DFT results

LDA gives HfS3 (P2_1/m, No. 11) (+5.4% shear strain between [100] and [010]) a lowest zone-centre optic mode frequency (negative when imaginary) of 75.41 1/cm.

HSE06 predicts that Na2CaZnF6 (Fm-3m) has a volume of 14.8 Å³ per atom.

mTASK predicts that Ti2Pt2PbSi (P-4m2) has an electron effective mass of 1.31 m_0.

GGA-PBEsol gives YBaCuFeO5 (P4mm, No. 99) (remark: not the ground state) a volume of 12.4 Å³ per atom.

LDA predicts that PdCu2Sn2 (P-6m2, No. 187) has a computed E_gap of 0.00 eV.

GGA-PBEsol gives CaLa2Ir (R3m) a density of electronic states g(E) within roughly 0.2 eV on either side of the Fermi level of 1.058 states/eV per atom, an average Fermi velocity of 2.934 10⁵ m/s, an arithmetic mean of the Voigt and Reuss shear moduli of 11.59 GPa, a Young's modulus (Voigt–Reuss–Hill average) of 30.26 GPa, an elastic constant C11 of 52.25 GPa and an elastic constant C12 of 25.23 GPa.

LDA predicts that CoPdSi (F-43m, No. 216) (on the lattice of IrPdSi) has a magnetic moment of 0.00 Bohr magnetons per atom.

PBEsol+DMFT gives Zr2Nb (Cmcm, No. 63) a max. long-lived d moment (PM state) of 0.181 Bohr magnetons, a maximum equal-time d-shell moment of 1.774 Bohr magnetons and a ratio of the quasiparticle effective mass to the band mass of 1.057.

mBEEF predicts that NiSi2 (Fm-3m, No. 225) has a density of electronic states g(E) within roughly 0.2 eV on either side of the Fermi level of 0.276 states/eV per atom and an average Fermi velocity of 6.742 10⁵ m/s.

r²SCAN predicts that AgCuAl2Te4 (I-42m, No. 121) has a lowest zone-centre optic mode frequency (negative when imaginary) of 49.27 1/cm, a lattice thermal conductivity at 300 K, averaged over x, y and z of 4.014 W/m-K, a κph(300 K) perpendicular to the c axis of 4.342 W/m-K, a c-axis component of the lattice thermal conductivity tensor at 300 K of 3.358 W/m-K and an average lattice thermal conductivity of the isotopically pure crystal at 300 K of 4.065 W/m-K.

LDA predicts that Ag2GaBSe4 (I-4, No. 82) (remark: doubtful) has a directionally averaged hole effective mass (harmonic mean) of 0.611 m_0.

HSE06 gives Pd2CuSn2 (P-3m1, No. 164) a volume of 18.5 Å³ per atom.